## Ni4AuIn [C2/m]
r2SCAN meta-GGA results
volume: 13 Å³/atom

## ZnSc2SnO6 [R3]
MACE-MPA-0 (machine-learned potential) results
volume: 12 Å³/atom

## melilite-type Sr2MnGe2OS6, spins ferromagnetic
AM05 results
largest spin moment on one atom: 4.456 μB

## SrCuNiP2 [F222], F222 order
optPBE-vdW results
remark: doubtful: it includes the strain energy of another functional's geometry
energy relative to the I-4m2 order: -4.487 meV/atom

## TiWN [P4/nmm]
HSE03 results
elastic constant C33: 551.3 GPa
elastic constant C44: 130.9 GPa
Poisson's ratio (Hill average): 0.286
longitudinal speed of sound in a polycrystal: 6.405 km/s
transverse speed of sound in a polycrystal: 3.505 km/s
elastic Debye temperature: 511.0 K

## ZnAl4As4S [R3m]
rSCAN results
calculated band gap: 1.8 eV

## Nb7Cr [I4/mmm]
r2SCAN+rVV10 results
density of states within about 0.2 eV of the Fermi level: 1.278 states/eV per atom

## NiCuSn2 [P21/m]
HSE06 hybrid DFT results
formation energy: -0.1 eV/atom